Calculated properties

At the HSE06 on r2SCAN geometries level, an O atom (bonded to 1 In and 2 Ga; 3.89 Å from the defect) at interstitial H (charge +1; as a hydroxyl; nearest metals Ga at 2.6 Å, Ga at 2.6 Å, Ga at 2.7 Å, Ga at 3.1 Å and In at 3.3 Å) in indium gallium oxide (amorphous, 1 In per 2 Ga) (remark: such values missed their lab check; a learned potential made the glass; includes a lasting rearrangement of the glass) shows a NQCC C_Q for ¹⁷O of 5.39 MHz.
At the LAK on r2SCAN geometries level, an O atom (bonded to 3 Ga; to 1 In and 2 Ga without the defect; 2.00 Å from the defect) at an O vacancy with one H 3.0 Å away (charge -1; as H on metal; the missing O was bonded to 3 Ga; the metals nearest to the vacant site are Ga at 1.4 Å, Ga at 1.7 Å, Ga at 2.2 Å, Ga at 3.5 Å and Ga at 3.5 Å) in amorphous In-Ga oxide (In:Ga = 1:5) (remark: such values missed their lab check; a learned potential made the glass; metals trap two of the electrons, and in HSE06 such forms are almost never as stable as charge +1; includes a lasting rearrangement of the glass; the sign means little, as η is near 1) shows a NQCC C_Q for ¹⁷O of -4.00 MHz.
According to DFT (r2SCAN), an O atom (bonded to 2 In and 1 Ga; 2.74 Å from the defect) at an O vacancy (charge +2; the missing O was bonded to 2 In and 2 Ga; nearest metals Ga at 2.2 Å, In at 2.4 Å, In at 2.5 Å, Ga at 3.0 Å and Ga at 3.3 Å) in amorphous In-Ga-Zn oxide (In:Ga:Zn = 2:3:1) (remark: such values missed their lab check; a learned potential made the glass) has a NQCC C_Q for ¹⁷O of 4.79 MHz and a ηQ of 0.83.
According to HSE06 on r2SCAN geometries, an O atom (bonded to 2 Ga and 1 Zn; 3.19 Å from the defect) at interstitial H (charge -1; as H on metal; nearest metals Zn at 1.6 Å, Ga at 1.9 Å, Ga at 2.9 Å, Ga at 2.9 Å and Ga at 3.0 Å) in gallium zinc oxide (amorphous, 2 Ga per 1 Zn) (remark: such values missed their lab check; a learned potential made the glass; usually not the lowest form at this charge) has a NQCC C_Q for ¹⁷O of 5.72 MHz.
At the LAK on r2SCAN geometries level, an O atom (bonded to 4 Zn; 3.76 Å from the defect) at an O vacancy holding one H (charge +1; as H on metal; the missing O was bonded to 1 Ga and 2 Zn; nearest metals Ga at 1.8 Å, Zn at 1.9 Å, Zn at 2.4 Å, Zn at 3.3 Å and Zn at 3.4 Å) in gallium zinc oxide (amorphous, 1 Ga per 2 Zn) (remark: such values missed their lab check; a learned potential made the glass) shows a NQCC C_Q for ¹⁷O of 4.04 MHz.
According to DFT (r2SCAN), an O atom (bonded to 3 In at 2.00 to 2.13 Å) in indium gallium oxide (amorphous, 2 In per 1 Ga) (defect-free quenched configuration #7) (remark: such values missed their lab check; a learned potential made the glass) has a NQCC C_Q for ¹⁷O of 4.73 MHz and a ηQ of 0.79.
According to LAK on r2SCAN geometries, an O atom (bonded to 3 In; to 3 In and 1 Zn without the defect; 2.25 Å from the defect) at an O vacancy (charge +2; the missing O was bonded to 4 In; nearest metals In at 2.1 Å, In at 2.4 Å, In at 2.4 Å, In at 2.7 Å and In at 3.6 Å) in a-In–Ga–Zn–O with cation ratio In:Ga:Zn = 10:1:1 (remark: such values missed their lab check; a learned potential made the glass) has a NQCC C_Q for ¹⁷O of 4.71 MHz.
At the HSE06 on r2SCAN geometries level, an O atom (bonded to 2 Ga and 1 Zn; 2.80 Å from the defect) at interstitial H (charge -1; as a hydroxyl; nearest metals Zn at 2.4 Å, Ga at 2.5 Å, Ga at 2.6 Å, Zn at 2.7 Å and Ga at 3.0 Å) in gallium zinc oxide (amorphous, 1 Ga per 1 Zn) (remark: such values missed their lab check; a learned potential made the glass; metals trap two of the electrons; includes a lasting rearrangement of the glass) shows a NQCC C_Q for ¹⁷O of -5.17 MHz.
At the HSE06 on r2SCAN geometries level, an O atom (bonded to 3 Ga; 3.06 Å from the defect) at an O vacancy with one H 2.4 Å away (charge -1; as H on metal; the missing O was bonded to 2 Ga and 1 Zn; the metals nearest to the vacant site are Ga at 1.5 Å, Zn at 1.7 Å, Ga at 2.1 Å, Ga at 2.6 Å and Ga at 2.9 Å) in gallium zinc oxide (amorphous, 5 Ga per 1 Zn) (remark: such values missed their lab check; a learned potential made the glass; metals trap two of the electrons) shows a NQCC C_Q for ¹⁷O of 5.78 MHz.
According to DFT (r2SCAN), an O atom (bonded to 1 Ga and 2 Zn at 1.83 to 1.97 Å) in a-In–Ga–Zn–O with cation ratio In:Ga:Zn = 1:4:1 (defect-free quenched configuration #8) (remark: such values missed their lab check; a learned potential made the glass; the sign means little, as η is near 1) has a NQCC C_Q for ¹⁷O of 5.09 MHz and a ηQ of 0.96.
According to DFT (r2SCAN), an O atom (bonded to 3 Ga; 3.28 Å from the defect) at an O vacancy holding one H (charge +1; as H on metal; the missing O was bonded to 2 Ga and 1 Zn; nearest metals Ga at 1.7 Å, Zn at 2.2 Å, Ga at 2.9 Å, Ga at 3.0 Å and Zn at 3.3 Å) in amorphous In-Ga-Zn oxide (In:Ga:Zn = 1:2:1) (remark: such values missed their lab check; a learned potential made the glass; includes a lasting rearrangement of the glass) has a NQCC C_Q for ¹⁷O of 4.02 MHz and a ηQ of 0.42.
According to LAK on r2SCAN geometries, an O atom (bonded to 2 In and 2 Zn; to 1 In and 3 Zn without the defect; 2.90 Å from the defect) at interstitial H (charge -1; as H on metal; nearest metals Zn at 1.5 Å, Zn at 1.8 Å, Zn at 1.9 Å, Zn at 2.9 Å and Zn at 3.4 Å) in amorphous In-Ga-Zn oxide (In:Ga:Zn = 2:1:3) (remark: such values missed their lab check; a learned potential made the glass; usually not the lowest form at this charge; includes a lasting rearrangement of the glass) has a NQCC C_Q for ¹⁷O of 2.09 MHz.
According to HSE06 on r2SCAN geometries, an O atom (neighbours Ga at 1.85 Å (which has 5 O), Ga at 1.90 Å (5 O), Ga at 1.94 Å (4 O); 2.62 Å from the defect) at interstitial H (charge -1; as H on metal; nearest metals Ga at 1.7 Å, Ga at 1.8 Å, Ga at 2.6 Å, Ga at 2.9 Å and Ga at 3.2 Å) in amorphous Ga2O3 (remark: such values missed their lab check; a learned potential made the glass; usually not the lowest form at this charge) has a NQCC C_Q for ¹⁷O of 5.09 MHz and a ηQ of 0.67.
At the LAK on r2SCAN geometries level, an O atom (bonded to 2 Ga and 1 Zn; 3.86 Å from the defect) at an O vacancy (charge +2; the missing O was bonded to 4 Zn; nearest metals Zn at 2.4 Å, Zn at 2.8 Å, Zn at 3.0 Å, Zn at 3.1 Å and Ga at 3.6 Å) in a-In–Ga–Zn–O with cation ratio In:Ga:Zn = 1:3:6 (remark: such values missed their lab check; a learned potential made the glass; includes a lasting rearrangement of the glass) shows a NQCC C_Q for ¹⁷O of -4.94 MHz.
According to HSE06 on r2SCAN geometries, an O atom (bonded to 3 In and 1 Zn at 2.11 to 2.17 Å) in indium zinc oxide (amorphous, 2 In per 1 Zn) (defect-free quenched configuration #7) (remark: such values missed their lab check; a learned potential made the glass) has a NQCC C_Q for ¹⁷O of 2.39 MHz.
At the LAK on r2SCAN geometries level, an O atom (bonded to 2 In and 1 Ga; to 2 In and 2 Ga without the defect; 3.26 Å from the defect) at an O vacancy (charge 0; the missing O was bonded to 2 In and 2 Zn; nearest metals In at 1.6 Å, In at 1.8 Å, Zn at 2.3 Å, Zn at 2.5 Å and Zn at 3.2 Å) in a-In–Ga–Zn–O with cation ratio In:Ga:Zn = 3:1:1 (remark: such values missed their lab check; a learned potential made the glass; includes a lasting rearrangement of the glass) shows a NQCC C_Q for ¹⁷O of 2.79 MHz.
According to HSE06 on r2SCAN geometries, an O atom (bonded to 2 In and 1 Zn at 1.92 to 2.11 Å) in amorphous In-Ga-Zn oxide (In:Ga:Zn = 3:2:1) (defect-free, quenched sample 3) (remark: such values missed their lab check; a learned potential made the glass) has a NQCC C_Q for ¹⁷O of 3.87 MHz.
According to DFT (r2SCAN), an O atom (neighbours Ga at 1.82 Å (which has 4 O), Zn at 1.98 Å (4 O), Zn at 1.99 Å (4 O); 2.93 Å from the defect) at an O vacancy with one H 3.8 Å away (charge -1; as H on metal; the missing O was bonded to 1 In, 1 Ga and 2 Zn; the metals nearest to the vacant site are Zn at 1.6 Å, In at 1.6 Å, Zn at 2.1 Å, Zn at 2.4 Å and Ga at 2.9 Å) in a-In–Ga–Zn–O with cation ratio In:Ga:Zn = 1:1:4 (remark: such values missed their lab check; a learned potential made the glass; it may ionize in a larger cell; metals trap two of the electrons, and in HSE06 such forms are almost never as stable as charge +1; the sign means little, as η is near 1) has a NQCC C_Q for ¹⁷O of -3.50 MHz and a ηQ of 0.96.
At the HSE06 on r2SCAN geometries level, an O atom (bonded to 2 In and 1 Ga at 1.88 to 2.17 Å) in amorphous In-Ga oxide (In:Ga = 1:1) (defect-free, quenched sample 8) (remark: such values missed their lab check; a learned potential made the glass) shows a NQCC C_Q for ¹⁷O of 5.90 MHz.
According to DFT (r2SCAN), an O atom (bonded to 2 In and 1 Ga; 2.79 Å from the defect) at an O vacancy holding one H (charge -1; as H on metal; the missing O was bonded to 2 Ga and 1 Zn; nearest metals Ga at 1.5 Å, Ga at 1.5 Å, Zn at 2.0 Å, Zn at 3.8 Å and In at 3.8 Å) in InGaZnO₄ in the amorphous phase (remark: such values missed their lab check; a learned potential made the glass; metals trap two of the electrons, and in HSE06 such forms are almost never as stable as charge +1) has a NQCC C_Q for ¹⁷O of 4.42 MHz and a ηQ of 0.33.
At the HSE06 on r2SCAN geometries level, an O atom (bonded to 2 In and 2 Ga; to 1 In and 2 Ga without the defect; 2.59 Å from the defect) at an O vacancy with one H 2.3 Å away (charge -1; as H on metal; the missing O was bonded to 1 In and 2 Ga; the metals nearest to the vacant site are Ga at 1.7 Å, In at 1.7 Å, Ga at 2.2 Å, Zn at 3.2 Å and In at 3.2 Å) in a-In–Ga–Zn–O with cation ratio In:Ga:Zn = 2:1:1 (remark: such values missed their lab check; a learned potential made the glass; it may ionize in a larger cell; metals trap two of the electrons, and in HSE06 such forms are almost never as stable as charge +1; the sign means little, as η is near 1) shows a NQCC C_Q for ¹⁷O of 3.04 MHz.
According to LAK on r2SCAN geometries, an O atom (bonded to 3 In and 1 Zn; 3.34 Å from the defect) at interstitial H (charge +1; as a hydroxyl; nearest metals In at 2.6 Å, In at 2.8 Å, In at 2.9 Å, In at 2.9 Å and In at 3.1 Å) in amorphous In-Zn oxide (In:Zn = 5:1) (remark: such values missed their lab check; a learned potential made the glass; the sign means little, as η is near 1) has a NQCC C_Q for ¹⁷O of 1.12 MHz.
At the LAK on r2SCAN geometries level, an O atom (bonded to 1 In and 3 Zn; 3.88 Å from the defect) at interstitial H (charge +1; as a hydroxyl; nearest metals Zn at 2.3 Å, In at 2.5 Å, In at 2.5 Å, In at 2.7 Å and In at 2.8 Å) in indium zinc oxide (amorphous, 1 In per 3 Zn) (remark: such values missed their lab check; a learned potential made the glass; the sign means little, as η is near 1) shows a NQCC C_Q for ¹⁷O of -2.04 MHz.
At the DFT (r2SCAN) level, an O atom (bonded to 1 In, 1 Ga and 1 Zn; to 2 In, 1 Ga and 1 Zn without the defect; 3.22 Å from the defect) at an O vacancy (charge +2; the missing O was bonded to 2 In and 2 Zn; nearest metals In at 2.2 Å, Zn at 2.5 Å, Zn at 2.5 Å, Zn at 2.9 Å and Zn at 3.2 Å) in amorphous In-Ga-Zn oxide (In:Ga:Zn = 5:1:6) (remark: such values missed their lab check; a learned potential made the glass; includes a lasting rearrangement of the glass) shows a NQCC C_Q for ¹⁷O of 5.48 MHz and a ηQ of 0.55.
At the LAK on r2SCAN geometries level, an O atom (bonded to 2 In and 1 Ga; to 1 In, 1 Ga and 1 Zn without the defect; 1.96 Å from the defect) at an O vacancy holding one H (charge +1; as H on metal; the missing O was bonded to 2 In and 1 Ga; nearest metals In at 2.0 Å, Ga at 2.0 Å, In at 2.1 Å, Ga at 3.2 Å and Zn at 3.6 Å) in a-In–Ga–Zn–O with cation ratio In:Ga:Zn = 2:1:2 (remark: such values missed their lab check; a learned potential made the glass; includes a lasting rearrangement of the glass) shows a NQCC C_Q for ¹⁷O of 4.53 MHz.
At the LAK on r2SCAN geometries level, an O atom (bonded to 4 Zn; 3.19 Å from the defect) at an O vacancy (charge +2; the missing O was bonded to 4 Zn; nearest metals Zn at 1.9 Å, Zn at 2.2 Å, Zn at 2.5 Å, Zn at 2.5 Å and Zn at 3.3 Å) in amorphous In-Zn oxide (In:Zn = 1:5) (remark: such values missed their lab check; a learned potential made the glass) shows a NQCC C_Q for ¹⁷O of -1.98 MHz.
At the HSE06 on r2SCAN geometries level, an O atom (bonded to 2 In and 1 Ga at 1.91 to 2.10 Å) in indium gallium oxide (amorphous, 3 In per 1 Ga) (defect-free quenched configuration #5) (remark: such values missed their lab check; a learned potential made the glass) shows a NQCC C_Q for ¹⁷O of 4.77 MHz.